Simulation summary

We ran r2SCAN+rVV10 on monoclinic SnCa2SrBr8 (space group P2/m) and found that its hole effective mass at 12° from [101] is 0.62 m0, its b-axis hole effective mass is 1.4 m0 and its hole effective mass at 15° from [10−1] is 3.0 m0. We ran r2SCAN+U on ScAlCr2O6 (space group R3) and found that its m_h* (ab plane) is 7.7 m0 and its m*_h,∥c is 3.7 m0. We ran r2SCAN on monoclinic ZrCoKS3 (space group P2_1/m) and found that its b-axis hole effective mass is 2.0 m0 and its hole effective mass at 4° from [101] is 35 m0. When monoclinic IrRb3F6 (space group C2/m) is calculated with r2SCAN, the b-axis hole effective mass is 44 m0. When KBiZn2Cl8 (space group R-3) is calculated with r2SCAN+rVV10, the m_h* (ab plane) is 4.5 m0. When orthorhombic ordered Ba0.75Ca0.25Se (space group Cmmm) is calculated with r2SCAN+rVV10, the b-axis hole effective mass is 0.72 m0, the m*_h,∥c is 0.78 m0 and the a-axis hole effective mass is 0.80 m0. We ran r2SCAN+U on hexagonal K2Mn3V2O11C (space group P6_3/m) and found that its m_h* (ab plane) is 3.2 m0. We ran r2SCAN on tetragonal CuBi2AgO2Se2 (space group P-4m2) and found that its m_h* (ab plane) is 0.58 m0 and its m*_h,∥c is 1.4 m0. We ran r2SCAN on monoclinic AgTlKF6 (space group C2) and found that its m_h at 19° to [100] is 5.4 m0 and its effective mass of holes at 19° to the ab-plane normal is 43 m0. We ran r2SCAN+U on monoclinic MoTlK2F6 (space group P2_1/c) and found that its effective mass of holes at 11° to the ab-plane normal is 3.6 m0, its b-axis hole effective mass is 8.4 m0 and its m_h at 11° to [100] is 9.9 m0. We ran r2SCAN on monoclinic LaRbCs2F6 (space group P2_1/c) and found that its a-axis hole effective mass is 5.5 m0, its b-axis hole effective mass is 5.7 m0 and its hole effective mass perpendicular to the ab plane is 9.6 m0. When triclinic C14H13NO6 (space group P-1) is calculated with r2SCAN+rVV10, the hole mass 17° off the c-axis is 29 m0 and the hole effective mass at 31° from [111] is 37 m0. We ran r2SCAN on trigonal HfGa2Sr3O8 (space group P-3m1) and found that its m_h* (ab plane) is 5.1 m0 and its m*_h,∥c is 16 m0. We ran r2SCAN on K3GdF6 (space group P21/c) and found that its b-axis hole effective mass is 45 m0. When monoclinic PuPbK2S4 (space group P2/m) is calculated with r2SCAN+rVV10, the m_h at 6° to [100] is 0.50 m0, the b-axis hole effective mass is 1.4 m0 and the effective mass of holes at 6° to the ab-plane normal is 4.2 m0. We ran r2SCAN on orthorhombic AlZnKF6 (space group Pnma) and found that its a-axis hole effective mass is 1.8 m0. When orthorhombic MnNaBr3 (space group Ama2) is calculated with r2SCAN+U+rVV10, the b-axis hole effective mass is 4.0 m0, the m*_h,∥c is 5.9 m0 and the a-axis hole effective mass is 9.6 m0. We ran r2SCAN on monoclinic MgAl(HPO4)(PO4)·2H2O (space group P2_1) and found that its b-axis hole effective mass is 7.2 m0 and its m_h at 2° to [100] is 23 m0. When trigonal RhCu2Sr3O9 (space group P-3m1) is calculated with r2SCAN, the m_h* (ab plane) is 2.8 m0 and the m*_h,∥c is 12 m0. When orthorhombic BeCsAsO4 (space group Pna2_1) is calculated with r2SCAN, the a-axis hole effective mass is 2.7 m0, the b-axis hole effective mass is 4.5 m0 and the m*_h,∥c is 19 m0. We ran r2SCAN+U+rVV10 on Mn2GeCl6 (space group C2/m) and found that its effective mass of holes at 18° to the ab-plane normal is 1.7 m0, its b-axis hole effective mass is 3.1 m0 and its m_h at 18° to [100] is 25 m0. We ran r2SCAN+U on orthorhombic V2CaO5 (space group Cmcm) and found that its a-axis hole effective mass is 2.6 m0. When rhombohedral CrAuO2 (space group R-3m) is calculated with r2SCAN+U, the m_h* (ab plane) is 0.52 m0 and the m*_h,∥c is 4.0 m0. When tetragonal Pa2CrCdO8 (space group I-4) is calculated with r2SCAN, the m_h* (ab plane) is 6.6 m0 and the m*_h,∥c is 4.5 m0. We ran r2SCAN+U on monoclinic MoNiO4 (space group P2_1/c) and found that its b-axis hole effective mass is 8.5 m0, its hole mass 10° off the c-axis is 12 m0 and its hole eff. mass (10° from bc-plane normal) is 20 m0. When trigonal Ba2O2H2ICl (space group P3m1) is calculated with r2SCAN, the m_h* (ab plane) is 1.4 m0. We ran r2SCAN+U on triclinic V2OF5 (space group P1) and found that its hole mass 12° off the c-axis is 4.6 m0, its hole effective mass at 20° from [1−11] is 8.4 m0 and its hole effective mass at 15° from the normal to the ac plane is 9.7 m0. When trigonal PdGeF6 (space group P-31c) is calculated with r2SCAN, the m_h* (ab plane) is 47 m0 and the m*_h,∥c is 8.1 m0. When hexagonal Ba3BO3P (space group P6_3/mmc) is calculated with r2SCAN, the m_h* (ab plane) is 4.7 m0 and the m*_h,∥c is 0.30 m0. We ran r2SCAN on rhombohedral ordered BaZr0.25Ti0.75O3 (space group R-3m) and found that its m_h* (ab plane) is 2.6 m0 and its m*_h,∥c is 9.5 m0. When orthorhombic K2Cu2S3O12 (space group P2_12_12_1) is calculated with r2SCAN, the a-axis hole effective mass is 1.4 m0. When hexagonal Al11MnLaO19 (space group P6_3mc) is calculated with r2SCAN+U, the m_h* (ab plane) is 2.1 m0.